Compound; Case; Theory; Remark; Core-level Cu 2p3/2 binding-energy shift (relative to the substrate's own line) [eV]
bare Cu₂O (111) substrate; "surface Cu atom (bonded to O; 0.9 Å below the adsorbate-free surface's top heavy atom; one of 4 alike) beside reacted GaMe3 (split into C2H6Ga (on O) and CH3O (with O from the slab, with no bond to the surface)), 0.81 nm⁻² coverage"; HSE06 ΔSCF on r2SCAN+rVV10 geometries; "its lab check passed, but had no case like this; another termination may be more stable; the surface is metastable, as it has a lower form; includes a rearrangement of the slab; other products may be lower; less sure for a transition metal in a compound"; 0.03